Crystal, Method, Minimum PBEsol ω_opt at Γ (< 0 if imaginary) [1/cm], Highest zone-centre vibrational frequency in PBEsol neglecting LO–TO splitting [1/cm], "Lowest phonon frequency at cell-doubling q-points (PBEsol, negative if imaginary) [1/cm]", "Largest-magnitude imaginary phonon wavenumber from PBEsol (written as a negative number, 0 if there is none) [1/cm]", PBEsol highest phonon frequency ω_max [1/cm], Average phonon frequency (PBEsol) [1/cm]
Heusler PrCu2In, "PBEsol, harmonic", 98, 164, 34, 0, 169, 108